- Mg3Nb2O8 (Cmce), (010) surface, ending in O over MgNb: DFT (r2SCAN) outer atoms move out from slab middle (O) -0.08 Å
- theta-CuGa<sub>2</sub>, neutral vacancy on the Cu sublattice (V<sub>Cu</sub>), μ_Cu at the Cu-rich limit: DFT (r2SCAN) unrelaxed formation energy 0.70 eV, change of net moment 0.0 μB
- BaBi<sub>2</sub>Se<sub>4</sub> (Cmcm), (1 3 0) facet, top layer BaSe, then 2 Se, from the bulk band edges: r2SCAN+rVV10 electron affinity 3.87 eV
- CuAu-ordered CuInS<sub>2</sub> (P-4m2): r2SCAN with HSE06 band edges p type limit above valence band -0.15 eV, n type limit below conduction band -0.30 eV